Simulation summary

SnSe2 monolayer on a polar CuInP2Se6 monolayer, √3×√3 overlayer rotated by 30° on a 1×1 polar layer strained to match it, the polar layer's out-of-plane polarization pointing away from SnSe2, which sits on the face lacking Cu; optB86b-vdW (remark: not checked against measurements); valence band edge of SnSe2 relative to the vacuum below the polar layer -5.677 eV; conduction band offset (SnSe2's edge minus the polar layer's) 0.124 eV; conduction band edge of SnSe2 relative to the vacuum below the polar layer -4.903 eV
vacuum-separated HfO2 (110) slab containing 8 cation planes and constructed from the non-centrosymmetric orthorhombic structure (space group Pca2_1), polar axis [001], H2O-covered surfaces (2 H2O/36 Å² each); r2SCAN on r2SCAN+rVV10 geometries (remark: the same calculation in r2SCAN+rVV10 missed its lab check); surface energy (mean of both faces, relative to the crystal and free H2O at 0 K) 0.1 J/m²; energy change from the bare film (per H2O taken up, negative if favorable) -1.984 eV
gaseous InCl3(NH3), name: amminetrichloroindium; ωB97M-V//ωB97X-D3(BJ); Cl 3p share of the orbital emptied by vertical ionization 99 %; root-mean-square radius of the orbital emptied by vertical ionization 2.3 Å
the gas-phase dissociative ionization e⁻ + MoF5(SH) → MoF4(SH)⁺ + F + 2 e⁻; r2SCAN-D4//ωB97X-D3(BJ) (remark: not checked against measurements); thermochemical threshold energy at 0 K 12.81 eV
vapor-phase ligand metathesis of ScBr3 with Al(CH3)2Cl giving ScBr2Cl and Al(CH3)2Br; CCSD(T)//ωB97X-D3(BJ) (remark: not checked against measurements); reaction enthalpy at 298 K 2.8 kJ/mol
hydrogenated silicon nitride glass (SiN:H, H atomic fraction 20%) represented by Si44N62H26, reaction Si-H + CH3OH → Si-OCH3 + H2 of one molecule with one Si-H bond, for one reaction site picked to give a low-energy transition state, where H bonded to 1 Si is displaced from Si bonded to 1 H and 3 N, breaking a 1.47 Å bond; PBE0-D3(BJ) on r2SCAN+rVV10 geometries (remark: barely checked against measurements; the glass is a bond-switching model; probably about 0.2 eV too low, to judge by coupled cluster on molecules); transition-state energy (relative to the free gas and the empty glass) 1.08 eV; activation barrier (from the molecule's lowest state beside the bond) 2.02 eV
β-phase Ga2O3 (C2/m) at a doping level of 1.6×10²¹ cm⁻³ (Sb substituting for 4.17% of the Ga atoms), periodic neutral impurity centers of C1h symmetry, 6 O in the first coordination shell, pristine r2SCAN lattice vectors, non-SOC calculation; TASK on r2SCAN geometries (remark: not checked against measurements); calculated band gap of the undoped host 4.058 eV
bare W(110) surface, reaction MoCp2H2 → C10H11Mo* + H* (by C-H scission; MoCp2H2 = bis(cyclopentadienyl)dihydridomolybdenum) at a full inhibitor layer of bis(dimethylamino)dimethylsilane (bound by SiMe2(NMe2)2 → SiC4H12N* + C2H6N*; 1.3 per nm²), 1.48 nm² of surface per supercell; r2SCAN+rVV10 (remark: an unconfirmed saddle; other bonds change too; the inhibitors move aside, over an unknown barrier); Bader charge of the reacting C atom at the transition state -0.28 e; Bader charge of the reacting H atom at the transition state 0.01 e
Hf0.5Zr0.5O2:Ge (Pca2₁, Ge on 6.25% of cation sites), lattice-matched to the polar phase's (111) plane under +2% biaxial strain, own minimum-energy orientation, cation disorder from a single Hf15Zr15Ge2O64 SQS; DFT-PBEsol (remark: not checked against measurements); shortest edge of the pseudocubic cell 5.048 Å; middle edge of the pseudocubic cell 5.066 Å; longest edge of the pseudocubic cell 5.319 Å
gas-phase electron-impact dissociative ionization e + Co(CO)(NO) → Co(NO)⁺ + CO + 2e; ωB97M-V//ωB97X-D3(BJ) (remark: not checked against measurements; unsure, as CCSD(T) disagrees; spin-contaminated); thermochemical threshold energy at 0 K 8.73 eV
tetragonal (P42/nmc) Hf0.5Zr0.5O2 with B on 12.5% of the cation sites and compensating vacancies on 3.12% of the O sites, stress-free, one quasi-random Hf14Zr14B4O62 cell; DFT (LDA) (remark: the same calculation in r2SCAN+rVV10 missed its lab check; the tetragonal cell is distorted, and is tetragonal only on average; the cell is held, and may deform if free); mean static permittivity (at fixed strain) 27.6; lowest principal static permittivity (at fixed strain) 18.9; middle principal static permittivity (at fixed strain) 30.1; highest principal static permittivity (at fixed strain) 33.7
bare Au(111), ordered monolayer of the phosphonic acid C8H19O3P (R-PO(OH)2 → RPO3* + H2, R = octyl), 4.58 molecules per nm², 1 per cell; rev-vdW-DF2 (remark: not checked against measurements; without the herringbone reconstruction); reaction energy per molecule (from the uncoated surface and the gas, negative if favourable) 0.69 eV; reaction energy per area (from the uncoated surface and the gas, negative if favourable) 3.1 eV/nm²; work function of the uncoated surface 5.44 eV
LiNbO3 (R3c, No. 161), LiNbO3 structure, sheared on the (0001) plane in the [2-1-10] direction, all other stresses zero; DFT-r2SCAN; strain energy (at 14.8% shear strain) 40.7 meV/atom; strain energy (at 15.8% shear strain) 44.8 meV/atom; strain energy (at 17.5% shear strain) 52.3 meV/atom
a (110) superlattice of rutile TiO2 and HfO2, 2 and 1 cation planes in turn, stress-free, space group P-1, the ideal rutile cell's axes a ≤ b; DFT (LDA) (remark: not checked against measurements; the rutile cell can't hold a distortion that may lower it); lattice constant a 4.651 Å; lattice constant b 4.663 Å; lattice constant c 3.033 Å; volume per formula unit 32.88 Å³; largest deviation of a cell angle from 90° 1.3 degrees
gaseous In(AsH3)⁻, triplet, anion of: (arsine)indium; ωB97X-D3(BJ); Hirshfeld charge on the In atom -0.82 e; Hirshfeld charge on the arsine ligand -0.17 e; Hirshfeld spin population on the In atom 1.62; Hirshfeld spin population on the arsine ligand 0.38
reaction Ti(CH3CH(CH3)O)4(NH)* + H* → Ti(CH3CH(CH3)O)3(NH)* + CH3CH(CH3)OH* on N/Ti-terminated TiN(100); r2SCAN+rVV10//rev-vdW-DF2 (remark: the same calculation in rev-vdW-DF2 missed its lab check; the saddle is only one stage's, and another may be higher; DFT didn't follow the whole path); activation barrier from the separately adsorbed reactants 1.15 eV
bare Ru(0001), RuO4 adsorbed on a full inhibitor layer of (dimethylamino)trimethylsilane (bound by SiMe3(NMe2) → SiC5H14N* + ½ H2; 1.9 per nm²), 1.57 nm² cell, gas at 10 Pa; transition-state theory on optB88-vdW//r2SCAN+rVV10 (remark: not checked against measurements; the inhibitors move aside, over an unknown barrier; with estimated vibrations); log10 of the equilibrium fractional coverage by the intact molecule, ignoring reactions (250 °C) 0.0
CoSi (P213, No. 198), germanium atoms randomly occupying silicon lattice sites, defect-to-lattice-site ratio 12.0:100, corresponding to 24% of the silicon positions; r2SCAN on PBEsol geometries; density of states at the Fermi level 0.18 states/(eV atom)
H interstitial near the amorphous HfO2/amorphous Al2O3 interface, within amorphous HfO2, 2.3 Å off interface 2, attached to 1 O in charge state q = +1, to 2 Hf in charge state q = -1; HISS (remark: one site in one model; the H stays a proton, with its electrons on the stack's own atoms; its depth differs with its charge; the same calculation in HSE06 missed its lab check); effective correlation energy U (charge 0) -2.62 eV
quartz (O2Si) (P3221, No. 154), Na-on-Si substitution (NaSi); DFT-HSE06 (remark: not converged with the cell's size; the host's gap may be too narrow); transition level above valence band (+3/+1) 0.94 eV; transition level below conduction band (+3/+1) 6.88 eV
Mn4 cluster adsorbed on the bare (100) surface of distorted cubic TaN, unreacted adsorbed state; RPBE (remark: the same calculation in r2SCAN+rVV10 missed its lab check; rests on an intact structure that is metastable against reacting with the surface; a soft, vacancy-free slab, unlike the real crystal); energy of the heaped or upright form less the flat-lying form 0.34 eV
one Mo atom on free-standing monolayer h-BN with a six-atom hole (one ring); RPBE on r2SCAN+rVV10 geometries (remark: the same calculation in r2SCAN+rVV10 missed its lab check); binding energy (at its deepest site, against the free atom, positive if bound) 5.37 eV; energy relative to an adatom on the pristine sheet (at its deepest site) -5.50 eV
MeOH adsorbed on hydroxylated wurtzite ZnO(10-10), with 3.0 terminal OH, 3.0 bridging OH and 3.0 H2O per nm², adsorbed without dissociation, 0.75/nm²; r2SCAN+rVV10 (remark: not checked against measurements); adsorption energy (negative if bound) -0.72 eV
hafnon (HfO4Si), S-on-O substitution (SO); DFT-HSE06; distance from the S atom to its nearest neighbour, Si (charge -2) 2.34 Å; displacement of the S atom from the lattice site (charge -2) 0.27 Å
amorphous Si2N2O surface model with NH2, OH and NH groups at respective areal densities of 1.7, 3.4 and 3.4 nm⁻², GeCl4 adsorbed, 1.18 nm² of surface per supercell; HSE06-D3(BJ)//r2SCAN+rVV10 (remark: not checked against measurements; includes a surface proton's move; one patch of a glass that a learned potential made; the slab has a lower form); molecular adsorption energy (negative if bound) -0.83 eV
bare NiAl(110); r2SCAN+rVV10; d-band centre of top-layer Ni relative to the Fermi level -1.64 eV
amorphous Si3N4 with 4.3 NH2 and 4.3 NH per nm², reaction N-H* + HfCl4 → N-HfCl3* + HCl at a full inhibitor layer of HCOOH (bound by HCOOH + NH2* → CHO2* + NH3; 4.3 per nm²), 1.16 nm² cell, gas at 10 Pa; transition-state theory on HSE06-D3(BJ)//r2SCAN+rVV10 (remark: not checked against measurements; its edge-sharing tetrahedra may be unusually reactive; one patch of a glass that a learned potential made; the slab has a lower form; with estimated vibrations); log10 of the net rate per site in s⁻¹, ignoring competing reactions (150 °C) -7.6; log10 of the net rate per site in s⁻¹, ignoring competing reactions (250 °C) -3.6; log10 of the net rate per site in s⁻¹, ignoring competing reactions (350 °C) -1.0
hexafluorobutadiene adsorbed on bare bixbyite In2O3(111), adsorbed without dissociation, 0.56/nm²; r2SCAN+rVV10 (remark: electrons probably enter the slab's conduction band, so it's sensitive to the cell and method; a lower structure may have been missed; a bond of the surface opens); net Bader charge on the adsorbate 1.00 e; vacuum level shift on adsorption -0.22 eV
interstitial N at the coincidence interface of Al3Sc(111) with O-terminated α-quartz SiO2(0001), 1 solute per 0.87 nm², 3:4 surface unit cell match, twist angle 30°, SiO2 strain 1.7% and 1.7%; DFT-r2SCAN (remark: not checked against measurements; an idealized interface, with no sites tried inside the SiO2; the partner has distorted; a lower structure may exist; the conductor would break within itself first; the fracture surfaces are metastable; the bare oxygen-rich face may have a lower form); free-surface segregation energy from an interstitial site in bulk Al3Sc (negative if bound) (solute on the Al3Sc fracture surface) -1.14 eV
an isolated pair of neutral Ca and Cr atoms, lowest electronic state found, relative to the separate atoms; scalar-relativistic LDA (remark: not checked against measurements); interaction energy (1.1 Å apart) 41.97 eV; interaction energy (1.2 Å apart) 26.18 eV; interaction energy (1.3 Å apart) 16.01 eV; interaction energy (1.4 Å apart) 9.582 eV; interaction energy (1.5 Å apart) 5.674 eV; interaction energy (1.6 Å apart) 3.427 eV
Cu2O(100) surface bearing 5.6 bridging OH groups per nm², representing the native oxide of copper, MoCl5 adsorbed on a full inhibitor layer of butylphosphonic acid (bound by BuPO3H2 + OH* → PC4H10O3* + H2O; 5.6 per nm²), less one molecule per cell,, 1.43 nm² of surface per supercell; HSE06-D3(BJ)//r2SCAN+rVV10 (remark: not checked against measurements; its electronic state is in doubt; the adsorbed precursor is ionized, so this holds only at about one per cell; the reference layer relaxed to a lower form); molecular adsorption energy (negative if bound) -0.95 eV
gas-phase reaction RuF5 + SiH4 → RuHF4 + SiH3F; transition-state theory on CCSD(T)//PBE0-D3(BJ) (remark: not checked against measurements; the reactants first form a complex; oxidative addition wasn't searched; at the collision or kT/h limit); log10 of the rate per molecule in s⁻¹ under 100 Pa of the co-reactant (300 °C) 6.8